DFT results

We ran r²SCAN on the recoil ejection of TiCl3 from the surface of initially bare TiN(100), then modified (added Cl: 16.8 per nm²) (kick along the outward normal to the group TiCl3 as a whole, which has 3 Ti-Cl bonds to the surface and whose Ti lies 1.69 Å below the highest atom, 0.71 nm² cell at 0 K) and found that its mean length of its Ti-Cl bonds to the surface before the kick is 2.57 Å, its mean Ti-Cl bond length within the group before the kick is 2.19 Å, its net Bader (AIM) charge on the group in the pre-recoil state is 0.60 e, its net Bader charge of the kicked titanium atom prior to recoil is 1.98 e and its mean Bader charge on the bonded Cl neighbors before the kick is -0.59 e.